At the r²SCAN level, Ga₂Ni₃Ge (space group C2/m) shows a density of 8.16 g/cm³, an energy above competing phases of 21 meV/atom, a cohesive energy of 4.26 eV/atom and a states at Fermi level of 0.42 per eV per atom. At the r²SCAN level, Sn₆Ag₃As (space group Pm) shows a density of 6.48 g/cm³, an energy above competing phases of 47 meV/atom, a cohesive energy of 3.07 eV/atom and a states at Fermi level of 0.13 per eV per atom. At the r²SCAN level, Ni₂Mn₃Pa (space group Amm2) shows a density of 9.34 g/cm³, an energy above competing phases of 46 meV/atom, a cohesive energy of 4.39 eV/atom and a states at Fermi level of 0.94 per eV per atom. According to r2SCAN+U+rVV10, CuSiO₃ (space group P6̄2m) has a density of 3.65 g/cm³ and an energy above competing phases of 65 meV/atom. At the r²SCAN level, GaFe₆Mn (space group P6̄m2) shows a density of 7.87 g/cm³, an energy above competing phases of 118 meV/atom, a cohesive energy of 4.21 eV/atom and a states at Fermi level of 0.67 per eV per atom. At the r2SCAN+rVV10 level, ThLaCaB₃N₆ (space group P1̄) shows a density of 6.02 g/cm³, an energy above competing phases of -29 meV/atom and a cohesive energy of 6.64 eV/atom. At the r2SCAN+rVV10 level, PtOF₂ (space group Cc) shows a density of 9.02 g/cm³, an energy above competing phases of 107 meV/atom and a cohesive energy of 3.74 eV/atom. According to r2SCAN+rVV10, TiCu₂S₃ (space group Pmmn) (no spin) has a density of 3.97 g/cm³ and a cohesive energy of 4.60 eV/atom.